With MACE-MPA-0+D3(BJ) (machine-learned potential), we obtain for HfZr3S6Se2 in R-3m (on the lattice of TiZr3S6Se2) a B0 of 56 GPa.

With GGA-PBEsol, we obtain for orthorhombic CdPb4SeTe4 in Imm2, #44 a B0 of 39 GPa.

Calculations on orthorhombic TlSbF8 in Amm2, #38 with PET-MAD-S 1.6 (machine-learned potential) yield a B0 of 50 GPa.

Calculations on tetragonal Fe7Co in I4/mmm, #139 with EAM (force field) yield a B0 of 175 GPa.

Calculations on tetragonal MgZrPd2 in I4mm, #107 with EAM (force field) yield a B0 of 110 GPa.

Calculations on trigonal HfRh2P2 in P-3m1, #164 with PET-OMat-S (machine-learned potential) yield a B0 of 178 GPa.

With GFN1-xTB (tight binding), we obtain for cubic Ir7Cd in Fm-3m, #225 a B0 of 192 GPa.

With PET-OMAD-S (machine-learned potential), we obtain for tetragonal Ca5Pb4Al in P4/mmm, #123 a B0 of 34 GPa.

Calculations on tetragonal KAgC2 in P42/mmc, #131 with PET-OMAD-S (machine-learned potential) yield a B0 of 28 GPa.

With PET-OMat-S (machine-learned potential), we obtain for Sr2CdGeN in P21/m a B0 of 42 GPa.

Calculations on tetragonal PrRhSi in P4/nmm, #129 with PET-OMat-S (machine-learned potential) yield a B0 of 55 GPa.

Calculations on rhombohedral VIn2AlO6 in R3, #146 with CHGNet 0.3.0 (machine-learned potential) yield a B0 of 151 GPa.

With PET-OMat-S (machine-learned potential), we obtain for TaRh2 in Immm a B0 of 227 GPa.

Calculations on Co3PtPdNi7 in Pmmm with EAM (force field) yield a B0 of 181 GPa.

With PET-OMat-S (machine-learned potential), we obtain for YZr4Mn5 in P4/mmm a B0 of 119 GPa.

Calculations on hexagonal Mg2Sc2O5 in P63/mmc, #194 with MACE-MPA-0 (machine-learned potential) yield a B0 of 129 GPa.